Computed values

bare w-ZnO(10-10), ordered monolayer of the amine C4H11N (R-NH2 → RNH2*, R = butyl), 2.98 molecules per nm², 1 per cell | BEEF-vdW on rev-vdW-DF2 geometries (remark: this kind of calculation missed its lab check; such changes were mostly too negative) | work function change upon coating (vacuum level shift, no band bending): -2.03 eV
sodium-doped HfO2 in the polar Pca2_1 phase, Na on 6.25% of cation sites with compensating V_O on 4.69% of O sites, stress-free, one quasi-random Hf30Na2O61 cell | r2SCAN+rVV10 | average clamped static dielectric constant: 24.1 | ε11^S (static, a = long axis): 19.4 | strain-clamped static dielectric constant εbb: 22.8 | εc at fixed strain (static, polar axis): 30.1
bare Mo(110), band of the antisymmetric deformation of CH3 bonded to O (2 modes per cell) at the reacting site before the step OMe* → O* + CH3* (earlier: OMe is adsorbed alone), 1.1 nm² cell | r2SCAN+rVV10 (remark: not checked against measurements) | out-of-plane IR intensity per cell: 0.1 km/mol
defect complex of an oxygen vacancy and an added hydrogen atom near the a-ZrO2/a-Al2O3 heterointerface, 5.2 Å into the amorphous Al2O3 from interface 1 | HSE06 (remark: one site in one model; this method missed its lab check) | isotropic hyperfine coupling constant A_iso of the 27Al nucleus with the most spin density, charge state 0: 702.2 MHz
reaction Hf(MeCp)2(NH2)* → Hf(MeCp)(NH2)* + (MeCp)* on Hf/N-terminated HfN(100) | harmonic transition-state theory on rev-vdW-DF2 (remark: this method missed its lab check on barriers; only an estimate, as no saddle converged) | log10 of the forward rate constant in s⁻¹ at 200 °C: 11.6 | log10 of the forward rate constant in s⁻¹ at 300 °C: 12.0 | log10 of the forward rate constant in s⁻¹ at 400 °C: 12.2 | 300 °C reverse rate constant per site at unit coverages, log10(k/s⁻¹): 5.1
amorphous HfO2 slab bearing 6.7 OH per square nanometer of surface, band of the O-H stretch of weakly hydrogen-bonded OH bonded to two Hf (the higher in wavenumber of 2 such; 2 modes per cell) at the reacting site before the step O-H* + O-HfCl3* → (O)2HfCl2* + HCl (earlier: HfCl4 binds at O-H and loses Cl as HCl), 1.2 nm² cell | r2SCAN+rVV10 (remark: one small patch, and a learned potential made the glass) | mean bond length ⟨r⟩ of the stretching bonds: 0.965 Å | longitudinal Cartesian force constant between the bonded atoms: 47.8 eV/Å² | hydrogen bond length H···Cl or H···O: 2.57 Å
antipolar orthorhombic Pbca Hf0.5Zr0.5O2 with cation fractions of 6.25% magnesium and 6.25% tungsten, stress-free, one quasi-random Hf14Zr14Mg2W2O64 cell | LDA (remark: not checked against measurements) | shortest edge length of the pseudo-cubic unit cell: 4.947 Å | bpc (apc ≤ bpc ≤ cpc): 5.004 Å | longest pseudocubic lattice constant: 5.172 Å
AuAl2 in Fm-3m, Mn migration by the vacancy mechanism, on Al's site, paired with a vacancy of Al | optB86b-vdW on r2SCAN geometries (remark: not checked against measurements) | vacancy–solute binding energy, positive for attraction: 0.02 eV